Simulation summary

Within MACE-MPA-0 (machine-learned potential), the Au_Cu defect in CoCu2Al4 (space group C2/m, No. 12) (1/10 substitution) is found to have a substitution energy E_sub of -0.26 eV.
The Re_Pb defect in tetragonal lead titanium oxide (space group P4mm, No. 99) (1/8 substitution) was studied in HSE06 hybrid DFT (remark: doubtful: it includes the strain energy of another functional's geometry), where its substitution energy E_sub equals 3.54 eV.